DFT results

## orthorhombic AuScGeS<sub>3</sub> (Cmcm)
r²SCAN results
formation enthalpy: -1.0 eV/atom

## SrCaNi (P21/m)
r2SCAN+rVV10 results
formation enthalpy: 0.0 eV/atom

## Yb2AsI (R-3m)
r2SCAN+rVV10 results
formation enthalpy: -1.6 eV/atom

## K2PbSnSb2 (P3m1)
r2SCAN+rVV10 results
formation enthalpy: -0.3 eV/atom

## trigonal Y<sub>3</sub>P<sub>2</sub>S (P-3m1)
r²SCAN results
formation enthalpy: -2.1 eV/atom

## monoclinic RuSbS (P2<sub>1</sub>/c)
r²SCAN results
formation enthalpy: -0.5 eV/atom

## orthorhombic La-Pt-Zn compound La<sub>2</sub>PtZn<sub>5</sub> (Cmcm)
r²SCAN results
formation enthalpy: -0.6 eV/atom

## Er6NiI10 (P-1)
r2SCAN+rVV10 results
formation enthalpy: -1.4 eV/atom

## monoclinic Li<sub>3</sub>Mn<sub>2</sub>ScSe<sub>6</sub> (lithium manganese scandium selenide) (C2/m)
r²SCAN results
formation enthalpy: -1.3 eV/atom

## orthorhombic potassium silver trifluoride (Pnma)
r²SCAN results
formation enthalpy: -2.1 eV/atom

## Sc2RhCu (Pmma)
r²SCAN results
formation enthalpy: -0.7 eV/atom

## triclinic C<sub>12</sub>H<sub>23</sub>BrO<sub>3</sub> (P-1)
r2SCAN+rVV10 results
formation enthalpy: -0.3 eV/atom